Calculated properties

Compound	Space group	Case	Method	Remark	Result
Ag₂Sb₂MnSe₆	C2, #5	ordered C2 structure with 44% unlike-atom pairs	r²SCAN+rVV10	-	electronic density of states near the Fermi level (within about 0.4 eV) 0.380 states/eV per atom; DOS spin polarization near EF 37.39 %; highest spin moment of any atom 4.188 Bohr magnetons
VNi	Pm-3m, #221	-	rev-vdW-DF2	-	electronic density of states near the Fermi level (within about 0.2 eV) 1.734 states/eV per atom; ⟨vF⟩ 2.617 10⁵ m/s; DOS spin polarization near EF 6.26 %; highest spin moment of any atom 0.756 Bohr magnetons
Zr₃VIn₂C₂	P3m1, #156	-	HSE06	without LO-TO splitting	ω_max(Γ) 612 cm⁻¹
WMo₄Ge₃	I4/mcm, #140	-	r2SCAN	-	computed VBM–CBM gap 0.0 eV
CoRhAs2	P21/m	-	PBEsol	-	bulk modulus B0 181 GPa
Mn₂Co₂Al₇	C2/m, #12	biaxially strained by +2% in the (001) plane	mBEEF	-	magnetic moment 0.6 Bohr magnetons per atom
Ba₂SnTe₃	C2/c, #15	at p = 3 GPa	PBEsol	-	average volume per atom 36 Å^3/atom
ZnGa₂S₂TeSe	P1, #1	-	HSE06	-	a 5.578 Å; b 5.601 Å; c-axis lattice parameter 6.591 Å; mass density 4.620 g/cm3; average nearest-neighbour interatomic distance 2.370 Å; first-shell Ga bond distance (max.) 2.602 Å
SnGe3Se3Te	Pm	-	rev-vdW-DF2	without LO-TO splitting	ω_max(Γ) 208 cm⁻¹
Ir₃Si	I4/mcm, #140	biaxially strained by -2% in the (110) plane	PET-MAD-S 1.6 (machine-learned potential)	-	average volume per atom 13 Å^3/atom
Cu₂SiSe₃	Cc, #9	biaxially strained by +1.5% in the (010) plane	MACE-MPA-0+D3(BJ) (machine-learned potential)	-	E_strained − E_unstrained 3.066 meV per atom; direction-averaged in-plane stress σip (positive for tension) 1.606 GPa
Mo3CAs	Cmcm	-	HSE06	-	average volume per atom 13 Å^3/atom
ZrCrSb	Pnma, #62	-	mBEEF	-	highest spin moment of any atom 3.330 Bohr magnetons
SeO2	P42/mbc	-3.6% uniaxial strain along [100]	evGW0@r²SCAN	-	computed minimum direct band gap 5.779 eV; median optical transition energy E_med 9.276 eV
Co7Rh	Imm2	-	PBEsol+DMFT	-	computed VBM–CBM gap 0.0 eV
anti-CdI2-type Ti2O	P-3m1	+1% uniaxial strain along [0001]	PBEsol+U	-	electronic density of states near the Fermi level (within about 0.2 eV) 0.359 states/eV per atom; ⟨vF⟩ 4.026 10⁵ m/s